Computed values

## RhPdSi (F-43m)
r2SCAN results
N(EF): 0.39 per eV per atom

## Rb3Bi5Cu2S10 (Pnnm)
r2SCAN+rVV10 results
formation energy per atom: -0.7 eV/atom